Simulation summary

| compound | symmetry | theory | transverse speed of sound in a polycrystal [km/s] | elastic Debye temperature [K] |
|---|---|---|---|---|
| La8SiGeP4Se2 | P-1 | PET-MAD-S 1.6 (machine-learned potential) | 2.607 | 282.1 |